Calculated properties

| Formula | Symmetry | System | Functional | Remark | Result |
|---|---|---|---|---|---|
| pseudomorphic Al₀.₂₅Ga₀.₇₅N layer on a GaN(0001) substrate | - | Ga atom (bonded to 1 H at 1.83 Å and 4 N at 1.97 to 2.03 Å; bonded to the added H; 1.6 Å into the GaN from the interface at the N face (000-1) of GaN) at interstitial H (charge -1; 2.3 Å into the GaN from the interface at the N face (000-1) of GaN) in a stack | HSE06 ΔSCF | atoms' shifts narrowly missed their lab check; one small model of the interface; the alloy is an ordered stand-in | core-level Ga 2p binding-energy shift (relative to the mean line inside the GaN without the defect) -0.73 eV |
| HfZrO₄ | No. 2 | Ca replacing Zr (Ca_{Zr}), alloy with ordered site occupancies, growth conditions best suited to forming the defect, μ_Ca − μ_Ca(elemental) = -5.74 eV, μ_Zr − μ_Zr(elemental) = -9.04 eV | r2SCAN with HSE06 band edges + a polaron self-interaction correction | not checked against measurements | formation energy with Fermi level at valence band top (charge -1) 4.50 eV |
| MgZn₃Se₄ | No. 215 | Pd replacing Zn (Pd_{Zn}), chemically ordered alloy | DFT (r2SCAN) | this charge state isn't settled | Bader charge of the Pd atom (defect charge +1) 0.37 e |
| amorphous SiO₂ functionalized with 2.1 trimethylsilyloxy and 2.1 OH groups per nm² | - | one impact of a neutral 50 eV Ar atom, polar angle 0°, aim 0.1 Å from highest Si, trajectory clearing an H at 1.8 Å above the top by 1.55 Å and an H at 1.9 Å above the top by 1.67 Å, T_slab = 0 K | r2SCAN molecular dynamics | one trajectory, not a mean; a learned potential made the glass | greatest depth of the Ar (below the host's highest atom, negative above it) -1.03 Å; closest approach of the projectile to any C atom 1.96 Å; closest approach of the projectile to any H atom 1.84 Å; closest approach of the projectile to any O atom 2.79 Å; closest approach of the projectile to any Si atom 1.37 Å |
| rutile SnO₂ | No. 136 | Sb–Ga defect pair (Sb_{Sn}–Ga_{Sn}), charge +1, spin 1/2, about Cs symmetry, nucleus: Sn with 6 O at 2.07 Å, 4.66 Å from the atom with the most spin | PBEsol on HSE06 geometries | the isotropic part lacks core polarization | isotropic ¹¹⁹Sn hyperfine coupling a 32.4 MHz; axial ¹¹⁹Sn hyperfine coupling b (A∥ = a + 2b) 0.48 MHz |
| initially bare Si(100), with buckled dimers (p(2×2)), after adding 10.2 Cl per nm² | - | one impact of a neutral 50 eV Ar atom, incident along the normal, aimed at a point 0.1 Å from the middle of the widest gap between the top atoms, on a line that passes 0.29 Å from Cl 1.1 Å below the top and 0.60 Å from Si 3.0 Å below the top, slab at 0 K, depths below the host's highest atom, negative above it | r2SCAN molecular dynamics | one trajectory, not a mean | gain in potential energy (at 0.8 fs) -0.01 eV; gain in potential energy (at 5 fs) 0.08 eV; gain in potential energy (at 9.2 fs) 1.17 eV; gain in potential energy (at 13.5 fs) 8.06 eV; gain in potential energy (at 18.8 fs) 25.44 eV; gain in potential energy (at 20.1 fs) 24.08 eV |
| alpha-Al2O3 | R-3c | C on Al's site next to Hf on Al's site, charge +1, spin 1/2, about C3 symmetry, nucleus: O with 4 Al at 1.84 to 2.00 Å, 3.86 Å from the atom with the most spin, mean of 3 alike | DD-PBE0 on HSE06 geometries | this charge is never the stable one | isotropic ¹⁷O hyperfine coupling a -5.99 MHz; axial ¹⁷O hyperfine coupling b (A∥ = a + 2b) -0.77 MHz; quadrupole coupling eQVzz/h of ¹⁷O 2.64 MHz; net spin on the atom (in its Voronoi cell) 0.004 electrons |
| rhombohedral Bi₂Te₃ | No. 166 | La replacing Bi (La_{Bi}) | DD-RSH-CAM | - | distance from the La atom to its nearest neighbour, Te (charge 0) 3.20 Å; displacement of the La atom from the lattice site (charge 0) 0.08 Å |
| an O vacancy near the interface of SiO2 on the polar faces of Al0.25Ga0.75N | - | 1.4 Å into the amorphous SiO2 from interface 2, the N face, (000-1), of Al0.25Ga0.75N against SiO2, at a site bonded to 2 Si | hybrid DFT (HSE06) | one site in one model | net spin moment (charge state 0) 0.00 μB; shortest distance across the vacancy, Si-Si (charge state 0) 2.36 Å |
| 1 ML H(fcc)/Ru(0001) | - | Al atom (in a molecule with no bond to the surface; bonded to O and 2 C) of intact adsorbed AlMe2(OiPr), at a coverage of 0.99/nm² | r2SCAN ΔSCF on r2SCAN+rVV10 geometries | not checked against measurements; at best metastable, as a reacted form is lower | initial-state part of the Al 2p3/2 shift (relative to Al bonded to O and 2 C in gaseous AlMe2(OiPr), after adding the adsorbate-free surface's work function) 0.20 eV |
| the reaction SiH4* → SiH3* + H* on Si-terminated CoSi2(111) precovered with 0.7 iPr-dad per nm² | - | 1.49 nm² cell, iPr-dad: 1,4-diisopropyl-1,4-diazabutadiene | optB88-vdW//rev-vdW-DF2 | not checked against measurements | reaction energy (each species adsorbed separately) -0.86 eV |
| amorphous In-Ga-Zn oxide (In:Ga:Zn = 1:4:1) | - | O atom (neighbours Ga at 1.87 Å (which has 5 O), In at 2.06 Å (5 O), In at 2.13 Å (6 O); 2.66 Å from the defect) at an O vacancy holding one H (charge -1; as H on metal; the missing O was bonded to 2 Ga and 1 Zn; nearest metals Zn at 1.6 Å, Ga at 1.7 Å, Ga at 1.9 Å, Ga at 3.2 Å and Ga at 3.2 Å) | r2SCAN ΔSCF | not checked against measurements; a learned potential made the glass; metals trap two of the electrons, and in HSE06 such forms are almost never as stable as charge +1; without the cell's charged background, about 0.2 eV higher per unit of positive charge | core-level O 1s binding-energy shift (relative to its element's mean in the defect-free film) -0.76 eV |